Calculated properties

Task: estimate the harmonic transition-state theory on rev-vdW-DF2 result for the reaction Ru(C2H5)Cp(CO)2* → Ru(CH3CH)Cp(CO)2* + H* on Ru(10-11) (remark: this method missed its lab check on barriers; an adsorbate's ring lies on the surface, and has nearly left its metal; the barrier may be far too high, as the path may not begin at the reactant's lowest pose).
Answer: log10 of the backward rate constant in s⁻¹ (300 °C, per site at unit coverages) -3.5